{"formula": "Nb5Ru", "sg": "P4/mmm", "xc": "r2SCAN+SOC", "mean atomic volume [Å3/atom]": 17.2}
{"formula": "Ca3MgO", "sg": "Pm-3m", "case": "in the Ba3MgO lattice", "xc": "AM05", "density of states N(E) averaged over approximately EF ± 0.2 eV [states/eV per atom]": 0.562}
{"formula": "Ca2AuBi", "sg": "Fm-3m", "xc": "DFT-LDA", "mean atomic volume [Å3/atom]": 25.2}
{"formula": "ordered ZnS0.8Se0.2", "sg": "R3m", "xc": "hybrid DFT (HSE06)", "calculated minimum vertical band gap [eV]": 2.662}
{"formula": "ordered Hf0.75Zr0.25N", "sg": "Pmm2", "xc": "PET-OMAD-S (machine-learned potential)", "remark": "without LO-TO splitting", "top zone-centre optical mode [cm⁻¹]": 637}
{"formula": "Cu3PSe4", "sg": "P-43m", "xc": "hybrid DFT (HSE06)", "isotropic shear modulus μ (Hill approximation) [GPa]": 25.80, "Young's modulus E in the Hill approximation [GPa]": 68.26, "second-order elastic constant C11 [GPa]": 85.99, "second-order elastic constant C12 [GPa]": 53.38, "second-order elastic constant C44 [GPa]": 35.09, "polycrystalline Poisson's ratio ν (Hill average)": 0.323}
{"formula": "TiNbAl", "sg": "Imm2", "xc": "DFT-LDA", "density of states N(E) averaged over approximately EF ± 0.2 eV [states/eV per atom]": 1.009, "Fermi-surface average of vF [10⁵ m/s]": 2.950}
{"formula": "Mn3Ga", "sg": "Fm-3m", "xc": "DFT (r2SCAN)", "remark": "not the ground state", "density of states N(E) averaged over approximately EF ± 0.2 eV [states/eV per atom]": 0.940, "Fermi-surface average of vF [10⁵ m/s]": 3.410, "spin polarisation near the Fermi level [%]": -59.79, "largest single-site spin moment (m_max) [Bohr magnetons]": 3.901, "experiment": "Mn3Ga (D0_22, I4/mmm): ordered moment 3.29 μB (for Mn, 2b site, total magnitude, tilted 21 deg from c-axis, neutron diffraction)"}